Computed values

Within DFT (r2SCAN), CuPd2Sn [#123] is found to have a mass density of 10.68 g/cm³, a ⟨dNN⟩ of 2.769 Å, a lattice constant a of 4.009 Å, a c-axis length of 3.821 Å and a mean bond length between the Sn site and its 12 nearest neighbours of 2.791 Å. Measurements on CuPd2Sn (cabriite, Pmmm) find a density of 10.73 g/cm³ (X-ray density).

AsSbY [#129] was studied in DFT (PBEsol), where its mass density equals 6.574 g/cm³, its ⟨dNN⟩ equals 2.876 Å, its lattice constant a equals 4.184 Å, its c-axis length equals 8.241 Å and its mean bond length between the Y site and its 9 nearest neighbours equals 3.120 Å.

Mg4HgO5 [C2/m] was studied in DFT (r2SCAN), where its mass density equals 6.032 g/cm³, its ⟨dNN⟩ equals 2.087 Å, its lattice constant a equals 10.23 Å, its unit-cell parameter b equals 3.055 Å, its c-axis length equals 7.665 Å and its lattice parameter β (conventional cell) equals 119.8 degrees.

CoFeGaV [#93] was studied in DFT (r2SCAN) (remark: doubtful: the cells may be in different spin or electronic states, so their differences needn't come from the stated change), where its mass density equals 8.185 g/cm³, its ⟨dNN⟩ equals 2.480 Å, its lattice constant a equals 5.751 Å and its c-axis length equals 5.777 Å.